Sc3Cu3SiGe2 in P-62m, (10-10) surface, 11.1 Å film by r²SCAN -> N(E) within ~0.2 eV of EF 0.271 states/eV per atom
tetragonal BaAu3Ge(100) surface in I4mm, 4.7 Å thick film by HSE06 -> N(E) within ~0.2 eV of EF 0.493 states/eV per atom
rhombohedral CaAg2Ga in R-3m by HISS -> N(E) within ~0.2 eV of EF 0.285 states/eV per atom, average electron speed at the Fermi level 10.59 10⁵ m/s
orthorhombic SrCa2Zn2(100) surface in Cmmm, 4.4 Å thick film by PBEsol -> N(E) within ~0.2 eV of EF 0.894 states/eV per atom
tetragonal LaAu2GaSi(100) surface in P4/nmm, 6.5 Å thick film by HSE06 (remark: doubtful) -> N(E) within ~0.2 eV of EF 0.271 states/eV per atom
tetragonal YMnNiGe2 in I-4m2 by HSE06 -> N(E) within ~0.2 eV of EF 0.208 states/eV per atom, electron spin polarization in an energy window around EF 15.49 %, largest local magnetic moment (spin contribution) 3.991 μ_B
khatyrkite (Al2Cu) by PBEsol -> N(E) within ~0.2 eV of EF 0.343 states/eV per atom
Co5Pd3 in R3m, (11-20) surface, 3.9 Å film by PBEsol -> N(E) within ~0.2 eV of EF 1.299 states/eV per atom, electron spin polarization in an energy window around EF -76.69 %, largest local magnetic moment (spin contribution) 2.111 μ_B